Relaxed structures from a DFT study of these cases:
- an O vacancy with 2 N in place of 2 O beside it near the interface of monoclinic HfO2(001) on amorphous SiO2
- an O vacancy near the interface of monoclinic HfO2(001) on amorphous SiO2

They can include metastable forms and reference structures, such as a clean host or a free molecule. Learned potentials proposed many of the starting structures, and made any amorphous part.

A periodic cell (Hf50N2O175Si39, charge +4), relaxed in r2SCAN:
266
Lattice="11.4649 0 0 0.1224 11.5557 0 0 0 26.6217" pbc="T T T"
O 10.52 1.811 0.131
O 0.551 4.052 0.063
O 2.934 8.598 0.105
O 7.981 8.811 0.105
O 3.473 11.298 0.093
O 1.195 6.719 0.219
O 6.223 4.104 0.307
O 2.841 2.273 0.507
O 9.688 5.297 0.514
O 0.648 9.304 0.509
O 7.499 0.243 0.641
Hf 5.736 11.372 0.621
O 5.501 6.979 0.786
Hf 3.586 6.747 0.969
Hf 10.053 8.996 0.957
Hf 0.834 2.221 1.204
Hf 7.828 4.472 1.231
Hf 4.773 3.145 1.327
Hf 9.178 0.757 1.402
Hf 2.462 10.079 1.529
Hf 0.173 5.564 1.554
Hf 6.879 7.978 1.649
O 1.259 0.306 1.812
O 3.694 4.856 1.786
O 8.378 2.675 1.855
O 5.909 9.718 1.902
O 10.697 7.344 2.028
O 5.541 1.455 2.385
O 10.198 10.681 2.449
O 0.967 3.769 2.547
O 7.814 6.161 2.458
O 3.354 8.363 2.588
O 8.669 8.67 2.737
O 10.885 1.734 2.762
O 6.372 4.02 2.836
O 1.757 6.267 2.8
O 3.906 10.957 2.803
O 3.552 2.793 3.215
O 10.363 5.089 3.232
O 8.191 0.533 3.309
O 1.281 9.708 3.258
O 5.958 7.573 3.508
Hf 2.697 4.59 3.643
Hf 0.398 11.53 3.637
Hf 7.206 2.277 3.661
Hf 9.559 6.958 3.685
Hf 4.912 9.34 3.725
Hf 4.054 1.037 4.009
Hf 10.922 3.338 4.126
Hf 6.39 5.681 4.129
Hf 1.841 7.927 4.087
Hf 8.746 10.291 4.097
O 2.019 0.693 4.495
O 4.39 5.366 4.483
O 6.74 10.024 4.497
O 8.929 2.97 4.574
O 11.298 7.546 4.596
O 5.937 1.288 5.083
O 1.371 3.6 5.115
O 8.276 5.905 5.112
O 10.618 10.527 5.119
O 3.706 8.223 5.157
O 11.216 1.441 5.363
O 6.666 3.752 5.407
O 2.118 6.065 5.393
O 9.02 8.381 5.388
O 4.455 10.699 5.382
O 3.674 2.076 5.9
O 10.565 4.41 5.942
O 1.443 9.049 5.903
O 6.022 6.596 6.049
O 8.369 11.334 5.995
Hf 1.684 1.725 6.24
Hf 8.56 4.048 6.313
Hf 4.003 6.357 6.308
Hf 10.94 8.649 6.305
Hf 6.373 10.96 6.286
Hf 10.006 0.412 6.743
Hf 5.404 2.716 6.699
Hf 0.848 5.068 6.71
Hf 7.754 7.354 6.733
Hf 3.199 9.644 6.712
O 4.472 4.511 7.141
O 6.793 9.138 7.131
O 11.426 6.874 7.242
O 9.164 2.29 7.318
O 2.37 11.525 7.254
O 1.732 3.372 7.731
O 8.639 5.678 7.732
O 4.069 7.977 7.734
O 6.349 1.049 7.761
O 11.018 10.284 7.763
O 0.195 1.283 7.932
O 7.099 3.613 8.006
O 2.526 5.906 7.99
O 9.427 8.219 8.044
O 4.868 10.544 8.003
O 2.047 9.271 8.478
O 4.301 2.346 8.583
O 11.163 4.682 8.588
O 8.959 0.084 8.655
O 6.745 7.059 8.67
Hf 7.96 1.86 8.915
Hf 3.463 4.229 8.902
Hf 5.739 8.808 8.935
Hf 1.221 11.065 8.871
Hf 10.309 6.532 8.974
Hf 0.312 2.908 9.23
Hf 4.838 0.561 9.35
Hf 7.204 5.234 9.346
Hf 2.57 7.513 9.362
Hf 9.417 9.765 9.416
O 5.208 4.93 9.807
O 7.453 9.554 9.808
O 0.544 7.086 9.96
O 3.007 11.452 10.182
O 9.727 2.075 10.316
O 2.154 3.143 10.28
O 9.072 5.417 10.294
O 4.451 7.732 10.287
O 6.675 0.867 10.364
O 0.697 1.109 10.354
O 11.301 10.248 10.448
O 2.909 5.583 10.546
O 7.47 3.369 10.555
O 5.22 10.198 10.595
O 9.74 8.029 10.788
O 2.082 8.814 10.975
O 4.435 1.643 11.161
O 11.373 3.843 11.2
Hf 10.485 0.45 11.347
O 9.026 10.879 11.289
Hf 2.445 1.502 11.428
Hf 9.352 3.859 11.522
Hf 4.841 6.032 11.489
O 6.844 6.24 11.475
Hf 0.172 8.259 11.649
Hf 7.033 10.468 11.683
Hf 3.618 9.747 11.796
Hf 6.331 2.255 11.882
Hf 1.624 4.709 11.998
O 5.26 4.04 12.422
O 1.526 6.844 12.396
Hf 8.386 7.144 12.534
O 7.459 8.86 12.597
O 0.903 0.336 12.764
O 2.732 3.079 12.811
O 3.947 8.016 12.849
O 8.256 2.709 12.925
N 1.853 10.65 12.894
O 7.27 0.532 13.005
O 9.416 5.112 13.048
O 4.962 10.924 13.041
O 3.469 5.559 13.16
O 10.548 7.248 13.246
O 10.05 0.899 13.419
Si 2.791 7.023 13.417
Si 4.184 3.449 13.532
N 0.818 9.807 13.494
O 5.09 1.99 13.621
O 0.505 4.879 13.589
Si 8.425 1.357 13.834
Si 10.654 5.718 13.974
Si 4.764 0.462 14.244
Si 11.355 11.351 14.221
O 7.951 6.851 14.415
O 3.234 0.695 14.69
O 2.182 7.547 14.797
O 10.106 10.607 14.938
O 3.985 3.823 15.037
Si 1.409 8.948 15.039
O 0.713 0.444 15.359
O 8.034 1.534 15.374
O 5.749 0.293 15.489
O 10.475 5.482 15.541
O 2.465 9.962 15.687
Si 2.238 0.023 15.788
O 11.544 8.681 15.861
Si 7.973 7.316 15.969
O 8.886 8.649 16.079
Si 10.19 9.535 16.178
Si 6.668 1.361 16.334
O 5.89 2.78 16.495
O 6.498 7.666 16.456
Si 4.519 3.678 16.567
O 4.688 5.209 17.005
O 8.588 6.241 17.017
Si 10.087 5.649 17.13
O 2.689 0.442 17.239
O 3.344 2.973 17.403
O 10.36 10.32 17.542
O 11.191 6.667 17.742
O 4.294 7.799 17.658
O 7.018 0.737 17.757
Si 5.84 8.307 17.789
O 6.222 9.871 17.782
O 2.321 6.051 17.935
Si 3.915 6.245 18.007
O 10.091 4.358 18.123
Si 2.822 1.703 18.257
Si 6.943 10.979 18.729
O 1.351 1.916 18.844
Si 0.972 6.4 18.765
Si 10.039 10.583 19.115
O 6.396 7.733 19.203
O 3.936 1.385 19.345
O 8.424 10.607 19.273
O 4.542 5.877 19.448
O 10.66 0.402 19.488
O 1.244 7.724 19.62
Si 10.635 4.305 19.695
O 0.554 5.153 19.703
Si 0.273 1.496 19.99
O 10.688 9.396 19.995
O 5.929 11.211 19.956
Si 5.883 6.5 20.118
O 10.885 2.827 20.258
O 7.103 5.46 20.252
Si 0.679 8.913 20.533
O 1.77 10.122 20.473
Si 4.74 0.707 20.57
O 9.59 4.971 20.721
O 1.102 0.972 21.29
O 5.663 1.824 21.26
Si 8.149 5.025 21.414
O 3.617 0.031 21.539
O 5.404 6.902 21.616
Si 2.153 11.223 21.615
O 7.648 3.571 21.991
O 5.135 4.243 22.017
O 0.541 8.443 22.078
Si 6.146 2.996 22.238
Si 4.99 5.73 22.65
O 8.189 6.152 22.604
O 1.727 10.571 23.06
O 3.504 5.843 23.207
Si 0.773 9.285 23.433
O 6.013 2.354 23.741
O 5.978 5.809 23.935
Si 7.389 6.559 23.96
O 10.815 9.746 24.031
O 7.151 8.13 24.242
O 10.16 0.656 24.343
O 11.174 2.971 24.437
O 1.766 4.497 24.395
O 8.311 10.392 24.518
O 3.537 1.374 24.566
Si 3.241 5.076 24.606
O 1.394 8.347 24.598
Si 4.842 2.349 24.828
O 10.807 5.522 24.756
Si 9.84 10.73 24.823
O 4.22 3.823 24.962
Si 0.352 4.314 25.06
Si 11.095 1.591 25.213
O 8.209 5.992 25.253
Si 7.313 9.364 25.271
O 1.144 1.086 25.708
Si 9.733 6.202 25.744
O 5.977 10.143 25.717
O 3.446 6.087 25.8
Si 2.787 1.067 25.962
O 10.181 7.709 26.025
Si 1.43 8.19 26.189
O 5.278 1.764 26.316
O 9.998 10.754 26.458

A periodic cell (Hf50N2O175Si39, charge +5, net moment 1 μB), relaxed in r2SCAN:
266
Lattice="11.4649 0 0 0.1224 11.5557 0 0 0 26.6217" pbc="T T T"
O 10.544 1.797 0.119
O 0.555 4.045 0.06
O 2.97 8.594 0.114
O 8.003 8.798 0.079
O 3.496 11.297 0.082
O 1.232 6.713 0.235
O 6.262 4.097 0.301
O 2.87 2.273 0.495
O 9.701 5.304 0.484
O 0.679 9.301 0.516
O 7.527 0.234 0.635
Hf 5.764 11.362 0.594
O 5.539 6.966 0.772
Hf 10.079 8.991 0.938
Hf 3.625 6.743 0.962
Hf 0.86 2.221 1.186
Hf 7.864 4.471 1.225
Hf 4.803 3.142 1.307
Hf 9.207 0.752 1.387
Hf 0.194 5.559 1.541
Hf 2.494 10.082 1.522
Hf 6.911 7.978 1.629
O 1.288 0.305 1.802
O 3.732 4.856 1.784
O 8.413 2.674 1.852
O 5.932 9.712 1.886
O 10.725 7.343 2.021
O 5.574 1.463 2.381
O 10.232 10.682 2.444
O 0.995 3.771 2.536
O 7.846 6.165 2.452
O 3.386 8.36 2.593
O 10.915 1.737 2.749
O 8.698 8.675 2.717
O 6.408 4.024 2.833
O 1.779 6.264 2.805
O 3.939 10.96 2.792
O 3.575 2.791 3.194
O 10.376 5.084 3.213
O 8.222 0.534 3.298
O 1.316 9.711 3.26
O 5.99 7.576 3.499
Hf 7.241 2.279 3.643
Hf 2.731 4.589 3.626
Hf 0.431 11.533 3.619
Hf 9.587 6.961 3.663
Hf 4.947 9.342 3.708
Hf 4.09 1.042 3.987
Hf 10.953 3.342 4.106
Hf 6.421 5.684 4.114
Hf 1.877 7.927 4.078
Hf 8.786 10.295 4.076
O 2.053 0.701 4.482
O 4.421 5.368 4.482
O 6.776 10.036 4.479
O 8.962 2.966 4.58
O 11.331 7.545 4.591
O 5.97 1.296 5.077
O 1.398 3.61 5.1
O 8.307 5.91 5.106
O 10.654 10.533 5.116
O 3.746 8.228 5.162
O 11.249 1.453 5.347
O 6.701 3.765 5.407
O 2.155 6.078 5.396
O 9.05 8.389 5.363
O 4.487 10.704 5.369
O 3.71 2.1 5.879
O 10.597 4.434 5.923
O 1.483 9.054 5.907
O 6.056 6.609 6.041
O 8.406 11.356 5.978
Hf 1.722 1.743 6.21
Hf 8.597 4.06 6.299
Hf 4.043 6.37 6.294
Hf 10.975 8.659 6.278
Hf 6.411 10.981 6.251
Hf 10.042 0.432 6.721
Hf 5.435 2.733 6.682
Hf 0.874 5.088 6.688
Hf 7.791 7.365 6.703
Hf 3.241 9.653 6.699
O 4.512 4.532 7.142
O 6.826 9.148 7.101
O 11.464 6.894 7.245
O 2.414 11.534 7.236
O 9.229 2.323 7.337
O 1.762 3.404 7.708
O 8.672 5.703 7.727
O 6.391 1.072 7.754
O 4.115 7.986 7.752
O 11.061 10.302 7.763
O 0.246 1.299 7.904
O 7.14 3.629 8.012
O 2.561 5.935 8.002
O 9.466 8.244 8.008
O 4.913 10.562 7.98
O 2.087 9.284 8.494
O 8.993 0.103 8.628
O 4.321 2.362 8.557
O 11.184 4.707 8.57
O 6.772 7.075 8.669
Hf 1.275 11.097 8.849
Hf 8.008 1.876 8.915
Hf 3.499 4.255 8.89
Hf 10.315 6.543 8.944
Hf 5.806 8.835 8.892
Hf 0.34 2.931 9.185
Hf 4.899 0.586 9.308
Hf 7.224 5.245 9.339
Hf 2.608 7.533 9.349
Hf 9.511 9.796 9.36
O 7.544 9.576 9.743
O 5.227 4.97 9.82
O 0.585 7.1 9.953
O 2.165 3.193 10.243
O 3.062 11.454 10.151
O 0.718 1.151 10.325
O 9.089 5.418 10.285
O 4.458 7.864 10.347
O 6.73 0.888 10.356
O 9.727 2.032 10.386
O 11.367 10.265 10.455
O 7.474 3.393 10.575
O 2.952 5.629 10.566
O 5.333 10.242 10.565
O 9.777 8.034 10.733
O 2.102 8.884 11.042
O 4.495 1.699 11.094
O 11.368 3.855 11.164
O 9.12 10.888 11.275
Hf 10.58 0.449 11.4
Hf 2.516 1.515 11.352
Hf 9.354 3.858 11.519
Hf 4.859 6.024 11.539
O 6.851 6.259 11.493
Hf 0.181 8.231 11.59
Hf 7.161 10.489 11.585
Hf 3.804 9.584 11.725
Hf 6.321 2.267 11.881
Hf 1.615 4.71 11.956
O 1.539 6.853 12.394
O 5.258 4.067 12.464
Hf 8.383 7.155 12.55
O 1.125 0.284 12.573
O 7.471 8.885 12.563
O 2.708 3.083 12.759
O 8.28 2.672 12.935
O 4.036 7.876 12.851
O 7.201 0.514 12.992
O 9.391 5.117 13.047
N 1.701 10.622 13.009
O 4.713 10.92 13.054
O 3.424 5.499 13.21
O 10.55 7.248 13.216
Si 2.791 6.992 13.428
O 9.97 0.76 13.534
Si 4.123 3.483 13.535
O 4.988 1.98 13.584
O 0.493 4.878 13.55
N 0.64 9.985 13.65
Si 8.335 1.332 13.854
Si 10.648 5.713 13.956
Si 4.599 0.482 14.239
O 7.941 6.89 14.423
Si 11.063 11.302 14.517
O 3.066 0.719 14.694
O 2.182 7.655 14.75
O 3.874 3.754 15.055
Si 1.33 8.968 15.112
O 9.904 10.525 15.26
O 0.56 0.531 15.392
O 7.911 1.516 15.377
O 5.595 0.312 15.478
O 10.482 5.479 15.522
Si 2.098 0.105 15.843
O 2.307 10.039 15.771
O 11.477 8.594 15.891
Si 7.906 7.188 16.021
Si 6.536 1.358 16.338
O 8.857 8.46 16.344
Si 10.135 9.364 16.419
O 5.788 2.789 16.517
O 6.431 7.576 16.47
Si 4.42 3.699 16.585
O 4.564 5.253 16.951
O 8.476 5.991 16.953
Si 10.027 5.547 17.107
O 2.577 0.529 17.271
O 3.258 3.04 17.473
O 4.222 7.834 17.636
O 6.915 0.724 17.744
O 6.216 9.839 17.746
O 11.034 6.644 17.758
Si 5.785 8.288 17.779
O 10.45 10.113 17.766
O 2.209 6.142 17.901
Si 3.811 6.286 17.98
O 10.12 4.25 18.083
Si 2.754 1.763 18.323
Si 6.882 10.962 18.718
Si 0.855 6.429 18.754
O 1.295 1.959 18.934
O 6.321 7.72 19.198
O 8.371 10.634 19.27
Si 9.99 10.579 19.263
O 3.901 1.402 19.356
O 4.442 5.888 19.411
O 10.602 0.43 19.518
O 1.063 7.78 19.579
Si 10.606 4.285 19.681
O 0.511 5.158 19.688
O 5.848 11.173 19.93
Si 0.216 1.507 20.066
Si 5.796 6.478 20.093
O 7.007 5.425 20.203
O 10.837 2.843 20.341
O 10.58 9.473 20.275
O 1.713 10.118 20.5
Si 4.702 0.696 20.571
O 9.514 5.004 20.611
Si 0.612 8.921 20.607
O 5.657 1.792 21.251
Si 8.092 5.025 21.344
O 1.043 0.956 21.351
O 3.574 0.035 21.54
O 5.341 6.876 21.595
Si 2.117 11.214 21.643
O 7.636 3.564 21.937
O 5.119 4.215 22.019
O 0.601 8.374 22.127
Si 6.144 2.975 22.218
O 8.152 6.161 22.524
Si 4.976 5.706 22.648
O 1.728 10.552 23.09
O 3.498 5.813 23.222
Si 0.799 9.251 23.464
O 6.042 2.339 23.725
O 5.987 5.809 23.913
Si 7.399 6.561 23.908
O 10.831 9.705 24.043
O 7.164 8.13 24.206
O 10.201 0.631 24.324
O 11.163 2.969 24.431
O 1.804 4.42 24.418
O 8.334 10.389 24.504
O 3.568 1.37 24.555
Si 3.263 5.043 24.621
O 1.434 8.323 24.621
O 10.864 5.534 24.742
Si 4.879 2.336 24.819
Si 9.864 10.714 24.811
O 4.269 3.813 24.981
Si 0.37 4.298 25.052
Si 11.116 1.581 25.198
O 8.257 5.995 25.176
Si 7.335 9.354 25.244
O 1.171 1.098 25.695
Si 9.763 6.203 25.708
O 6 10.135 25.697
O 3.46 6.065 25.807
Si 2.813 1.067 25.948
O 10.215 7.705 26.017
Si 1.464 8.181 26.207
O 5.314 1.751 26.307
O 10.02 10.747 26.449

A periodic cell (Hf50N2O175Si39, charge +3, net moment 1 μB), relaxed in r2SCAN:
266
Lattice="11.4649 0 0 0.1224 11.5557 0 0 0 26.6217" pbc="T T T"
O 10.504 1.813 0.137
O 0.544 4.054 0.065
O 2.896 8.608 0.092
O 7.952 8.814 0.127
O 3.454 11.298 0.105
O 1.175 6.717 0.199
O 6.18 4.124 0.322
O 2.809 2.27 0.529
O 9.653 5.283 0.526
O 0.609 9.293 0.502
O 7.467 0.231 0.66
Hf 5.697 11.374 0.674
O 5.472 6.981 0.786
Hf 3.557 6.749 0.946
Hf 10.02 8.988 0.971
Hf 0.807 2.205 1.223
Hf 7.792 4.459 1.247
Hf 9.148 0.75 1.417
Hf 4.743 3.156 1.372
Hf 2.423 10.067 1.54
Hf 0.149 5.558 1.564
Hf 6.847 7.966 1.675
O 1.218 0.288 1.816
O 3.636 4.862 1.778
O 8.334 2.656 1.854
O 5.874 9.702 1.917
O 10.659 7.33 2.027
O 5.498 1.432 2.397
O 7.774 6.139 2.474
O 10.16 10.661 2.451
O 0.932 3.751 2.556
O 3.312 8.337 2.584
O 10.847 1.714 2.772
O 6.324 3.998 2.843
O 1.7 6.251 2.82
O 8.637 8.646 2.751
O 3.871 10.938 2.805
O 3.537 2.8 3.247
O 10.335 5.071 3.235
O 8.161 0.517 3.322
O 1.25 9.691 3.273
O 5.92 7.55 3.524
Hf 7.157 2.252 3.68
Hf 2.644 4.581 3.673
Hf 9.522 6.933 3.701
Hf 4.863 9.314 3.744
Hf 0.353 11.51 3.661
Hf 3.998 1.015 4.032
Hf 10.884 3.317 4.145
Hf 1.797 7.904 4.112
Hf 8.703 10.27 4.117
Hf 6.347 5.656 4.155
O 1.966 0.697 4.482
O 4.348 5.348 4.493
O 6.692 10.001 4.494
O 8.884 2.962 4.561
O 11.256 7.516 4.602
O 5.885 1.26 5.076
O 1.331 3.574 5.125
O 8.239 5.877 5.126
O 10.58 10.496 5.128
O 3.666 8.19 5.177
O 11.166 1.412 5.38
O 6.617 3.719 5.405
O 2.079 6.029 5.418
O 8.98 8.346 5.401
O 4.397 10.666 5.383
O 3.622 2.003 5.941
O 1.393 8.987 5.925
O 10.52 4.363 5.963
O 8.32 11.287 5.998
O 5.984 6.543 6.081
Hf 1.622 1.681 6.283
Hf 8.511 4.003 6.327
Hf 3.96 6.301 6.348
Hf 10.89 8.594 6.338
Hf 6.315 10.931 6.296
Hf 5.35 2.691 6.719
Hf 3.148 9.598 6.742
Hf 9.952 0.372 6.766
Hf 0.802 5.019 6.75
Hf 7.728 7.313 6.759
O 6.753 9.092 7.123
O 4.379 4.458 7.153
O 2.255 11.436 7.203
O 9.078 2.229 7.278
O 11.357 6.818 7.257
O 6.275 1.009 7.721
O 1.677 3.317 7.746
O 8.609 5.625 7.756
O 4.045 7.916 7.778
O 10.938 10.222 7.78
O 0.144 1.234 7.969
O 7.042 3.581 7.989
O 2.472 5.866 8.033
O 4.817 10.481 7.979
O 9.383 8.172 8.067
O 1.992 9.197 8.507
O 4.29 2.336 8.626
O 11.146 4.646 8.618
O 8.907 0.04 8.659
O 6.737 7.021 8.706
Hf 7.884 1.803 8.905
Hf 5.752 8.782 8.939
Hf 1.139 11.014 8.903
Hf 3.357 4.146 8.958
Hf 10.234 6.458 9.008
Hf 4.695 0.5 9.347
Hf 0.235 2.857 9.323
Hf 7.146 5.168 9.373
Hf 2.588 7.473 9.384
Hf 9.434 9.743 9.447
O 5.145 4.872 9.802
O 7.453 9.567 9.784
O 0.54 7.051 9.955
O 2.882 11.482 9.968
O 9.671 2.088 10.213
O 6.565 0.81 10.309
O 2.048 3.06 10.327
O 9.006 5.328 10.34
O 0.569 0.989 10.425
O 4.473 7.691 10.359
O 7.396 3.262 10.511
O 11.299 10.116 10.517
O 2.859 5.515 10.608
O 5.2 10.163 10.552
O 9.706 7.926 10.753
O 2.186 8.757 11.057
O 4.267 1.418 11.216
O 11.238 3.803 11.231
O 9.033 10.852 11.354
Hf 10.356 0.603 11.507
O 6.777 6.089 11.512
Hf 2.27 1.108 11.599
Hf 9.177 3.725 11.641
Hf 4.776 5.87 11.565
Hf 0.203 8.183 11.562
Hf 7.04 10.498 11.664
Hf 6.096 2.23 11.793
Hf 3.92 9.321 11.874
Hf 1.537 4.528 11.993
O 4.962 3.907 12.366
Hf 8.374 7.086 12.42
O 7.359 8.766 12.427
O 1.516 6.794 12.455
O 2.531 2.841 12.849
N 2.464 10.547 12.834
O 7.192 0.732 12.908
O 0.464 0.823 12.92
O 9.571 1.847 12.945
O 4.081 7.576 12.92
O 7.522 3.176 13.063
O 9.37 5.094 13.064
O 5.249 10.692 13.061
O 10.553 7.23 13.16
O 3.275 5.279 13.288
Si 3.958 3.284 13.541
Si 2.741 6.798 13.506
O 4.932 1.848 13.599
O 0.451 4.824 13.599
Si 8.134 1.823 13.733
N 1.47 10.073 13.679
Si 10.628 5.717 13.932
Si 4.952 0.288 14.211
Si 0.516 11.488 14.267
O 8.056 6.957 14.36
O 10.479 11.014 14.659
O 3.469 0.193 14.797
O 2.298 7.53 14.866
O 3.801 3.545 15.084
Si 1.639 8.978 15.142
O 8.053 1.732 15.332
O 5.968 0.272 15.446
O 10.465 5.561 15.52
O 1.115 0.484 15.603
O 0.107 8.882 15.597
O 8.907 9.104 15.562
Si 8.142 7.67 15.799
Si 10.278 9.859 15.852
Si 2.685 11.43 16.087
O 2.534 9.812 16.191
Si 6.743 1.423 16.305
O 6.669 7.889 16.376
O 5.886 2.79 16.472
Si 4.52 3.675 16.522
O 4.723 5.258 16.729
O 8.918 6.879 16.99
Si 10.225 5.936 17.088
O 10.347 10.484 17.317
O 3.193 0.49 17.397
O 3.449 3.118 17.578
O 11.505 6.778 17.61
O 4.466 7.796 17.61
O 7.096 0.82 17.744
Si 5.988 8.364 17.761
O 6.252 9.947 17.819
Si 4.107 6.231 17.888
O 2.519 6.056 17.977
O 10.036 4.704 18.149
Si 3.016 1.789 18.373
Si 1.159 6.456 18.744
Si 7.008 11.066 18.715
O 1.466 1.826 18.757
Si 10.11 10.63 18.931
O 6.558 7.733 19.15
O 4.849 5.741 19.233
O 8.504 10.646 19.193
O 10.729 0.425 19.388
O 4.036 1.638 19.581
O 1.41 7.759 19.642
Si 10.687 4.429 19.653
O 0.63 5.233 19.658
O 10.812 9.403 19.723
Si 0.336 1.528 19.883
O 5.989 11.308 19.941
O 10.955 2.886 20.016
Si 6.053 6.468 20.033
O 7.296 5.481 20.273
Si 0.742 8.974 20.449
O 1.815 10.197 20.436
Si 4.834 0.762 20.676
O 9.741 4.961 20.847
O 1.127 1.04 21.23
O 5.834 1.739 21.461
Si 8.276 5.054 21.493
O 5.413 6.843 21.483
O 3.655 0.052 21.563
Si 2.174 11.288 21.596
O 5.2 4.202 21.975
O 0.489 8.557 22.001
O 7.735 3.623 22.095
Si 6.243 3.014 22.34
Si 5.013 5.704 22.563
O 8.261 6.215 22.649
O 1.701 10.63 23.027
O 3.527 5.81 23.128
Si 0.74 9.342 23.396
O 6.07 2.458 23.869
O 5.99 5.824 23.852
Si 7.387 6.589 23.973
O 10.781 9.786 24.002
O 7.115 8.149 24.267
O 10.128 0.678 24.36
O 11.213 2.966 24.435
O 1.734 4.598 24.38
O 8.28 10.402 24.535
O 3.549 1.4 24.592
Si 3.234 5.125 24.57
O 1.353 8.392 24.567
O 10.748 5.497 24.764
Si 9.809 10.747 24.832
Si 4.837 2.396 24.887
O 4.173 3.856 24.968
Si 0.343 4.329 25.068
Si 11.091 1.595 25.224
O 8.161 5.999 25.282
Si 7.28 9.383 25.304
O 1.135 1.07 25.706
O 3.454 6.17 25.731
O 5.945 10.16 25.743
Si 9.694 6.192 25.762
Si 2.777 1.071 25.978
O 10.147 7.701 26.024
Si 1.396 8.195 26.165
O 5.247 1.789 26.368
O 9.975 10.752 26.462
